First-principles data

According to WC, AuNb in Cmme has a density of states N(E) averaged over approximately EF ± 0.2 eV of 0.624 states/eV per atom and an average band velocity magnitude at EF of 5.220 10⁵ m/s.
According to OFR2, W4MoTa3 in Cmmm has a density of states N(E) averaged over approximately EF ± 0.2 eV of 0.508 states/eV per atom.